| Formula | Symmetry | Case | experiment | Method | Theoretical bandgap energy [eV] |
|---|---|---|---|---|---|
| Mg2Cu4SiGeS6Se2 | #8 | - | - | WC | 0.82 |
| Li2O | #62 | - | Li2O (Fm-3m): band gap 8.0 eV (single crystal) | GGA-PBEsol | 5.66 |
| Co2AuCu2In | P3m1 | - | - | MS-B86bl | 0.00 |
| Mg2SnSiN4 | I-4 | +2% uniaxial strain along [001], other dimensions held | - | HSE06@PBE | 3.27 |
| RbKCdO2 | #107 | - | - | DFT-LDA | 1.61 |
| InAl3P4 | #38 | +2% equibiaxial strain in (100) | - | GLLB-SC | 2.29 |
| Co2Ag3Cu3 | #38 | +1.5% shear, axes [010] and [001] | - | HSE | 0.00 |
| Co3Pd4Ni | #25 | - | - | HSE | 0.00 |